DFT results

r2SCAN, with a whole hole run on hexagonal CaO [P6₃/mmc], element: O, hole: whole finished: first inflection of the O K edge with a whole hole = 531.2 eV, first peak of the O K edge with a whole hole = 531.6 eV, cross-section at the first peak of the O K edge with a whole hole = 0.928 Mb, tallest peak of the O K edge with a whole hole = 535.1 eV